Computed values

r2SCAN+D3(BJ) gives TiSnPtS6 (R3) (+2.4% (0001) biaxial strain) an average in-plane stress (σ_xx + σ_yy)/2 (tensile > 0) of 3.319 GPa.

PBEsol gives CaMg5Se6 (C2/m) (at 8 GPa) a V/N of 19.0 Å3/atom.